Calculated properties

Sc(CH3)Cp2 adsorbed on Al/Sc-terminated Al3Sc(111); rev-vdW-DF2 (remark: some starts fell apart, so it may be short-lived); shortest Sc–Al bond length between adsorbate and surface 2.75 Å; shortest scandium-scandium bond from adsorbate to surface 3.68 Å; shortest C–Al bond length between adsorbate and surface 2.21 Å; shortest C–Sc bond length between adsorbate and surface 2.54 Å; shortest H–Sc bond length between adsorbate and surface 2.23 Å; d$_{max}$(Sc-C) within the adsorbate 2.81 Å